Computed values

compound; case; theory; remark; result
amorphous SiO2 with 4.1 OH per nm²; "band of the bend of OH bonded to Si (the 2nd highest in wavenumber of 3 such; one mode per cell) at the reacting site after the step O-H* + O-MoOCl3* → (O)2MoOCl2* + HCl (earlier: MoOCl4 binds at O-H and loses Cl as HCl), 1.5 nm² cell"; rev-vdW-DF2; "such values missed their lab check in r2SCAN+rVV10; one small patch, and a learned potential made the glass; the product may have lower forms"; harmonic vibrational wavenumber ν̃ 908 1/cm
hydroxyl-covered (0001) face of alpha-Al2O3 with 15.3 bridged OH groups/nm²; band of the O-H stretch of OH bonded to two Al (one mode per cell) at the reacting site after the step O-H* + (O)2HfCl2* → (O)3HfCl* + HCl (earlier: HfCl4 binds at O-H and loses Cl as HCl, then the grafted group loses Cl as HCl to another O-H), cell covering 1.4 square nanometres; DFT (PBEsol); "such values missed their lab check in r2SCAN+rVV10; the product may have lower forms"; harmonic vibrational wavenumber ν̃ 3714 1/cm
hydroxylated monoclinic HfO2(-111) slab carrying 2.3 bridging and 2.3 terminal OH groups per square nanometer; "band of the bend of CH bonded to two C and Ru (mixed with the C-C stretch of CH bonded to two C and Ru; the 2nd highest in wavenumber of 4 such; 2 modes per cell) at the reacting site after the step O-H* + Ru(EtCp)(dmpd) → O-Ru(EtCp)* + Hdmpd (dmpd = 2,4-dimethylpentadienyl), cell covering 1.3 square nanometres"; DFT (PBEsol); "such values missed their lab check in r2SCAN+rVV10; the product may have lower forms"; intensity-weighted centroid of the harmonic frequencies 1187 1/cm
(0001) face of beta-Si3N4 carrying 6.0 NH2 sites and 6.0 NH sites per nm²; gain peak (mostly the N-H stretch of weakly hydrogen-bonded NH bonded to two Si) in the infrared difference spectrum (after less before, reacting groups only, field normal to the surface, 20 cm-1 line width) of the step N-HfCl3* + N2H4 → N-HfCl2(NHNH2)* + HCl (earlier: HfCl4 binds at N-H and loses Cl as HCl), cell covering 1.5 square nanometres; r2SCAN+rVV10; "such values missed their lab check in r2SCAN+rVV10; the product may have lower forms"; harmonic vibrational wavenumber ν̃ 3423 1/cm